## HgCd2SeS2 (Cmc21)
derived from AMSET without the carriers' screening of phonons (r²SCAN's bands fitted to HSE06's, with spin-orbit coupling), and from the phonons' Boltzmann equation (r²SCAN+rVV10) results
maximum p-type thermoelectric figure of merit at 600 K (κL scaled from 300 K): 0.59

## Lu2Mg2BeHfTi2O12 (I41/acd)
r²SCAN with the gap of HSE06, with independent particles results
highest principal refractive index n_max (λ → ∞): 2.01
E0 (Wemple-DiDomenico model): 9.6 eV

## Cs4MgBi2 (Pbca), (111) surface
DFT (r2SCAN) results
surface energy per unit area: 0.17 J/m2

## DyMg2S3 (P-3m1)
r²SCAN+rVV10, for the best-conducting or the mean polarisation results
ħω at interband Im ε = 1 (best-conducting or mean polarization): 1.89 eV
lowest plasmon resonance energy (max-conductivity or avg. polarization): 1.68 eV